Sc-decorated Σ3 (111)[1-10] STGB of BCC Mo, substitutional solute on the Mo site, 1.45 atoms nm⁻² by r2SCAN + Landauer transport (remark: this method missed its lab check on pure metals' clean boundaries; may not be converged) => impurity-induced excess boundary resistance (resistance × area) -0.003 fΩ m², RA product 0.784 fΩ m², average probability of electron reflection 48.7 %, Landauer conductance divided by cross-sectional area 0.6213 ×10¹⁵ S/m²